Calculated properties

Calculations on NaLiClI (space group Cc) with mTASK yield a theoretical band gap of 8.42 eV.

With GGA-PBEsol, we obtain for CaRu2S6 (space group P-31m) a highest zone-centre vibration of the computed cell of 400.0 cm⁻¹.

Calculations on Rb2K2HgP2 (space group R-3m) with GGA-PBEsol yield a mean electron mass of 0.29 electron masses.

Calculations on Au2Al2SeS3 (space group C2) with HISS yield a mean electron mass of 0.29 electron masses.